Simulation summary

Formula & Case & Theory & Remark & Result \\
\hline
bare GaN(10-10) & band of the symmetric C-H stretch of CH3 bonded to N (2 modes per cell) at the reacting site after the step SiMe3(NMe2) → SiMe3* + NMe2*, 1.0 nm² cell & GGA-PBEsol & the product may have lower forms & harmonic wavenumber (intensity-weighted mean) 2845 cm-1 \\
gaseous MgCpCl & name: chloro(cyclopentadienyl)magnesium & B2GP-PLYP-D3(BJ)//ωB97X-D3(BJ) & not checked against measurements & vertical ionization energy 9.30 eV; adiabatic ionization energy 8.85 eV; adiabatic electron affinity 0.28 eV; anion vertical detachment energy 1.13 eV \\